When MnFeNi₆ [P4/mmm, No. 123] is calculated with LAK, the net magnetic moment is 1.40 μB per atom.
We ran WC on L12 Fe₃Ni (+1% strain applied along the [001] axis) and found that its net magnetic moment is 1.44 μB per atom.
We ran PBE0 on wolframite-type MnWO₄ (moments aligned ferromagnetically) and found that its net magnetic moment is 0.83 μB per atom.
When MnS₂ [Pa3̄, No. 205] is calculated with DFT (r2SCAN), the net magnetic moment is 0.33 μB per atom.